Computed values

## FeTeS [Pmn2₁]
r²SCAN results
hole mass (along b): 0.76 m_e
hole mass (along a): 0.77 m_e
hole mass (along c): 1.1 m_e

## C₁₈H₁₈O [P2₁]
r2SCAN+rVV10 results
hole mass (along b): 7.8 m_e

## chalcopyrite BeSiP₂
r²SCAN results
hole mass (in the ab plane): 0.43 m_e
hole mass (along c): 0.43 m_e

## Co₂V₂O₇ [C2/m]
r2SCAN+U results
hole mass (along b): 2.4 m_e
hole mass (along a): 4.5 m_e

## Tl₂SnCl₂F₂ [I4/mmm]
r2SCAN+rVV10 results
hole mass (in the ab plane): 0.31 m_e

## In2SiTe6 [C2/c]
r2SCAN+rVV10 results
hole mass (at 27° from the normal to the ab plane): 0.67 m_e
hole mass (along b): 1.5 m_e
hole mass (at 7° from [10−1]): 3.4 m_e

## Ba₃NpTi₂O₉ [P3̄m1]
r²SCAN results
hole mass (in the ab plane): 8.9 m_e
hole mass (along c): 24 m_e

## LuAlO₃ [Pnma]
r²SCAN results
hole mass (along b): 2.6 m_e
hole mass (along a): 3.6 m_e
hole mass (along c): 4.8 m_e

## V₆O₁₁F [P1]
r2SCAN+U results
hole mass (at 20° from [1−10]): 1.9 m_e
hole mass (at 9° from [110]): 2.6 m_e

## LaCe₂GeN₅ [I4/mcm]
r²SCAN results
hole mass (in the ab plane): 0.74 m_e
hole mass (along c): 0.51 m_e

## C₄H₁₂B₁₀O₄ [P1̄]
r2SCAN+rVV10 results
hole mass (at 6° from [1−1−1]): 1.5 m_e
hole mass (at 4° from [11−1]): 12 m_e

## Na₂Y₂HfS₆ [C2/m]
r²SCAN results
hole mass (along b): 0.52 m_e
hole mass (along a): 0.67 m_e
hole mass (normal to the ab plane): 5.2 m_e

## BiInS2 [R3m]
r2SCAN+rVV10 results
hole mass (in the ab plane): 0.57 m_e
hole mass (along c): 0.30 m_e

## K₂C₃O₃N₃H [Cmcm]
r²SCAN results
hole mass (along c): 5.0 m_e
hole mass (along a): 15 m_e
hole mass (along b): 20 m_e

## HoSF [P4/nmm]
r²SCAN results
hole mass (in the ab plane): 0.45 m_e
hole mass (along c): 8.1 m_e

## NbS3 [P21/c]
r2SCAN+rVV10 results
hole mass (at 12° from the normal to the bc plane): 1.4 m_e
hole mass (at 12° from c): 1.7 m_e
hole mass (along b): 9.9 m_e

## Li₂PbCeBr₈ [P1̄]
r2SCAN+rVV10 results
hole mass (along c): 1.4 m_e
hole mass (at 14° from a): 2.9 m_e
hole mass (at 14° from the normal to the ac plane): 8.4 m_e

## Ba₂H₂Se [P3̄m1]
r2SCAN+rVV10 results
hole mass (in the ab plane): 0.64 m_e
hole mass (along c): 1.3 m_e

## Na₂Ba(SeO₃)₂ [P1̄]
r²SCAN results
hole mass (at 27° from the normal to the ac plane): 3.9 m_e
hole mass (at 10° from a): 4.8 m_e
hole mass (at 10° from [1−1−1]): 6.9 m_e

## Rb₃Pm₂ScTe₆ [C2/m]
r2SCAN+rVV10 results
hole mass (along a): 0.36 m_e
hole mass (along b): 0.38 m_e
hole mass (normal to the ab plane): 2.6 m_e

## BaCu2F8 [P-1]
r²SCAN results
hole mass (at 3° from c): 2.6 m_e
hole mass (at 9° from the normal to the ac plane): 5.7 m_e

## AgPtF₆ [P1̄]
r²SCAN results
hole mass (at 25° from the normal to the ab plane): 2.3 m_e
hole mass (at 31° from the normal to the bc plane): 3.6 m_e
hole mass (at 30° from a): 4.2 m_e

## Y₂FeCrO₆ [P2₁/c]
r2SCAN+U results
hole mass (along b): 3.4 m_e
hole mass (at 11° from [10−1]): 4.0 m_e
hole mass (at 24° from [101]): 4.5 m_e

## LiTlIn₂I₄ [P2/m]
r2SCAN+rVV10 results
hole mass (along b): 0.24 m_e
hole mass (at 2° from c): 0.30 m_e
hole mass (at 2° from the normal to the bc plane): 0.37 m_e

## Ag2ZrF6 [P42/mnm]
r²SCAN results
hole mass (in the ab plane): 15 m_e
hole mass (along c): 5.8 m_e

## CsBaVSe₄ [P2₁/m]
r2SCAN+rVV10 results
hole mass (along b): 0.49 m_e
hole mass (along a): 1.7 m_e
hole mass (normal to the ab plane): 44 m_e

## BaRhTeO6 [P312]
r²SCAN results
hole mass (in the ab plane): 33 m_e
hole mass (along c): 20 m_e

## Ba₄FeRuO₈ [Cmmm]
r2SCAN+U results
hole mass (along c): 3.0 m_e
hole mass (along a): 8.2 m_e
hole mass (along b): 16 m_e

## Sr₂CdO₂Br₂ [C2/m]
r²SCAN results
hole mass (along [10−1]): 1.3 m_e
hole mass (along b): 5.6 m_e
hole mass (at 22° from the normal to the ab plane): 7.7 m_e

## Li2Cu2PaTe4 [C2/m]
r2SCAN+rVV10 results
hole mass (along b): 0.42 m_e
hole mass (along c): 0.58 m_e
hole mass (normal to the bc plane): 31 m_e

## P₂Te₂S₉ [Cc]
r2SCAN+rVV10 results
hole mass (at 23° from [10−1]): 1.6 m_e
hole mass (at 7° from [101]): 3.3 m_e
hole mass (along b): 4.0 m_e

## Ba₅HfN₄F₂ [Amm2]
r²SCAN results
hole mass (along b): 0.88 m_e
hole mass (along c): 0.98 m_e
hole mass (along a): 18 m_e